First-principles data

We ran r²SCAN on aluminium molybdate (Pbcn, orthorhombic) and found that its mean on site force constant (Al) is 276 N/m, its mean on site force constant (Mo) is 1021 N/m and its mean on site force constant (O) is 298 N/m. When valence-band holes in rock-salt potassium hydride is calculated with HSE06 + SOC, the highest power factor over relaxation time (300 K) is 59 ×10¹⁰ W/(m K² s), the highest power factor over relaxation time (600 K) is 91 ×10¹⁰ W/(m K² s) and the highest power factor over relaxation time (900 K) is 98 ×10¹⁰ W/(m K² s). When NbZrP (Pnma, orthorhombic) is calculated with r²SCAN, the phonon energy below which half of the resistivity at 77 K lies is 21 meV. When RuAgCa$_{2}$O$_{6}$ (R3, rhombohedral) (at 600 K) is calculated with r²SCAN, the lattice thermal conductivity is 2.0 W/(m K), the isotopically pure lattice thermal conductivity is 2.0 W/(m K), the lattice thermal conductivity in 100 nm grains is 1.8 W/(m K), the lattice thermal diffusivity is 0.64 mm²/s, the isochoric heat capacity is 3.12 MJ/(m³ K) and the heat capacity weighted anharmonic linewidth percent of frequency is 7.1.